RbAcCoO4 (P21/m) was studied in r²SCAN+U, where its m_e* (DOS) equals 23 m_e, its electron effective density of states (Nc) at room temperature equals 2.7e+21 cm^-3, its energy offset of the next same-spin conduction band equals 0.00 eV, its hole mass equals 47 m_e, its density-of-states mass m_d* for holes equals 25 m_e and its effective density of states in the valence band at room temperature equals 3.1e+21 cm^-3.
SrPt2Zn5 (Immm) was studied in r²SCAN, where its orbital-resolved DOS at E_F for Sr 4d (eV⁻¹ per Sr atom) equals 0.76, its orbital-resolved DOS at E_F for Pt 5d (eV⁻¹ per Pt atom) equals 0.21 and its orbital-resolved DOS at E_F for Zn 3d (eV⁻¹ per Zn atom) equals 0.008.
Zr6MnFe5 (Immm) was studied in r²SCAN, where its Mn atomic magnetic moment μ(Mn) equals 3.56 μ_B.
hexagonal GeO2 was studied in r²SCAN, where its Bader volume averaged over Ge sites equals 7.7 Å^3 and its Bader volume averaged over O sites equals 16.6 Å^3.
C22H42N4NiO6 (P-1) was studied in r²SCAN+rVV10, where its occupation n_2p per C atom equals 2.8, its band center ε_2p − E_VBM of occupied C states equals -6.12 eV, its occupation n_2p per O atom equals 4.8 and its band center ε_2p − E_VBM of occupied O states equals -4.95 eV.
SBr4 (Ama2) was studied in r²SCAN+rVV10, where its density-of-states mass m_d* for holes equals 5.4 m_e, its effective density of states in the valence band at room temperature equals 3.1e+20 cm^-3 and its valence-band separation E_v1 − E_v2 equals 0.00 eV.
ScPd9In2 (P4/mmm) was studied in r²SCAN, where its ρλ along the worst axis equals 16.9 ×10⁻¹⁶ Ω m².
Within r²SCAN+rVV10, La4SI5 (C2/m) is found to have an average net Bader charge per La atom of 1.40 e, an average net Bader charge per S atom of -1.87 e and an average net Bader charge per I atom of -0.74 e.
Zr2V2Rh (I4/mmm) was studied in r²SCAN, where its orbital-resolved DOS at E_F for Zr 4d (eV⁻¹ per Zr atom) equals 0.55, its orbital-resolved DOS at E_F for V 3d (eV⁻¹ per V atom) equals 0.90 and its orbital-resolved DOS at E_F for Rh 4d (eV⁻¹ per Rh atom) equals 0.39.
Within r²SCAN shifted to the HSE06 gap, LaNpO4(OH)2 (P-1) is found to have an optical absorption edge at 1 μm⁻¹ (direct transitions only) of 3.48 eV, a calculated optical absorption onset relative to E_g of 0.23 eV, an optical absorption edge at 10 μm⁻¹ (direct transitions only) of 4.34 eV, a linear absorption coefficient (direct transitions, 589 nm) of 0.00 per μm and a theoretical maximum power conversion efficiency of a 0.5 μm thick solar cell from direct absorption of 1.2 %.
Within HSE06, Cd4BeS5 (I-4) is found to have a calculated E_g (direct) of 2.60 eV and a calculated SOC-corrected band gap of 2.58 eV.
RbNaY2F8 (Pmmm) was studied in r²SCAN + SOC, where its energy separation of the spin-split valence bands equals 0.00 meV, its k-linear spin-splitting coefficient of the valence band equals 0.00 eV Å, its conduction-band spin splitting equals 0.00 meV and its SOC-induced spin-splitting parameter α (conduction band) equals 0.00 eV Å.
Within r²SCAN+rVV10, Na2MgZr2Te6 (C2/m) is found to have an average net Bader charge per Na atom of 0.85 e, an average net Bader charge per Mg atom of 1.65 e, an average net Bader charge per Zr atom of 1.86 e and an average net Bader charge per Te atom of -1.18 e.
Within r²SCAN, IrZn15 (P-6m2) is found to have a CIE L* of 84, a CIELAB a* of 2, a CIELAB b* (+ yellow, − blue) of -3 and a colour coordinate C* (CIELAB) of 3.
BaAuF (Cmcm) was studied in r²SCAN+rVV10, where its C_abs/V of a small sphere in water (400–700 nm) equals 4.7 μm²/μm³ and its C_abs/V of a small sphere in water (700–1350 nm) equals 0.32 μm²/μm³.
Mg2Ir3PdSi4 (P-4m2) was studied in r²SCAN, where its shear modulus equals 49.3 GPa, its Young modulus equals 135 GPa, its negative ratio of transverse to axial strain equals 0.37, its D_calc equals 8.90 g/cm³, its bulk modulus of elasticity equals 168 GPa and its Ranganathan–Ostoja-Starzewski anisotropy index equals 0.60.
Y3Pt3Zn (Cmcm) was studied in r²SCAN, where its first-neighbor distance r(Pt–Zn) equals 2.57 angstrom, its shortest Pt–Pt bond length equals 2.83 angstrom and its first-neighbor distance r(Y–Pt) equals 2.85 angstrom.
Ca2Cr(PO4)2·2H2O (P-1) was studied in r²SCAN+U, where its effective density of states in the valence band at room temperature equals 5e+20 cm^-3, its separation of the two highest valence bands in the VBM spin channel equals 0.84 eV and its absolute energy difference between the majority- and minority-spin VBMs equals 2.55 eV.
Within r²SCAN+rVV10, RaThSb2 (R-3m) is found to have a band center ε_5p − E_VBM of occupied Sb states of -1.42 eV.
Within HSE06, Sr18Ni13O42 (P1) is found to have a calculated energy band gap of 2.27 eV.
Within r²SCAN, Sr3Ga2Al4 (P-6m2) is found to have an average net Bader charge per Sr atom of 1.37 e, an average net Bader charge per Ga atom of -1.30 e and an average net Bader charge per Al atom of -0.38 e.
LaCoAl4Si2 (P4/mmm) was studied in r²SCAN, where its ω_p equals 3.30 eV, its r.m.s. Fermi speed equals 5.92 ×10⁵ m/s, its ρλ equals 28.7 ×10⁻¹⁶ Ω m², its minimum plasma frequency equals 2.89 eV, its ħω_p (max) equals 3.49 eV and its ρλ along the most favorable axis equals 26.7 ×10⁻¹⁶ Ω m².
Within r²SCAN, ScZrS2 (R3m) (remark: metallic, and in good metals electrons carry most of the heat) is found to have a B/G of 1.94, a longitudinal sound velocity of 6.67 km s⁻¹, a sound velocity v_T (shear mode) of 3.68 km s⁻¹, an average sound speed v_avg of 4.10 km s⁻¹, a T_Debye of 468 K and a minimal lattice thermal conductivity (k_min) of 1.1 W m-1 K-1.
Within r²SCAN, TaFeB2 (Pnma) is found to have a largest local spin moment inside an integration sphere of 2.07 μ_B, an average spin splitting within 1 eV below the valence band maximum of 0.082 eV, an average spin splitting in the lowest 1 eV of unoccupied states of 0.070 eV, a highest degree of spin polarisation of an electric current of 6 % and an energy of the lowest competing magnetic order relative to the lowest altermagnetic order of 54 meV per magnetic atom.